Calculated properties

## amorphous InGaZnO4 quenched at 270 K/ps, Ga atom (bonded to 6 O at 1.93 to 2.16 Å), no defects, quench #1
DFT-r2SCAN results
remark: such values missed their lab check; a learned potential made the glass
⁷¹Ga quadrupole coupling constant (C_Q): 5.7 MHz
η_Q: 0.83